{"formula": "siderite (FeCO3)", "sg": "R-3c", "xc": "revTPSS", "ΔHf [eV atom⁻¹]": -1.16, "lab value": "formation enthalpy -740.6 kJ/mol (298 K)"}
{"formula": "uranium trisilicide", "sg": "Pm-3m", "xc": "PET-OMat (a learned potential that was trained on PBE), at its own relaxed structure and not DFT's", "ΔHf [eV atom⁻¹]": -0.37, "lab value": "formation enthalpy -130.6 kJ/mol, or -0.3384 eV/atom (298 K)"}
{"formula": "diruthenium trisilicide", "sg": "Pbcn", "xc": "optB86b-vdW", "ΔHf [eV atom⁻¹]": -0.59}
{"formula": "URu2Si2", "sg": "I4/mmm", "xc": "PBE+D3", "ΔHf [eV atom⁻¹]": -0.67}
{"formula": "Pb4(BO3)2(SO4)", "sg": "P21/c", "xc": "vdW-DF-cx", "ΔHf [eV atom⁻¹]": -1.71}
{"formula": "CeRh3", "sg": "Pm-3m", "xc": "revPBE", "ΔHf [eV atom⁻¹]": -0.62}
{"formula": "La-Au compound LaAu", "sg": "Pnma", "xc": "BLYP", "ΔHf [eV atom⁻¹]": -0.98}
{"formula": "A15 Cr3Ir", "xc": "HSE06+D3", "ΔHf [eV atom⁻¹]": 0.12}
{"formula": "lanthanum cobalt germanide LaCoGe3", "sg": "I4mm", "xc": "MS2", "ΔHf [eV atom⁻¹]": -0.62}
{"formula": "rock-salt SrSe", "sg": "Fm-3m", "xc": "revPBE+D3", "ΔHf [eV atom⁻¹]": -2.13, "lab value": "formation enthalpy -385.8 kJ/mol (298 K)"}
{"formula": "scandium chromium oxide Sc3CrO6", "sg": "R-3", "xc": "RPBE", "ΔHf [eV atom⁻¹]": -2.99}
{"formula": "CsGeB3O7", "sg": "Pna21", "xc": "revPBE+D3", "ΔHf [eV atom⁻¹]": -2.17}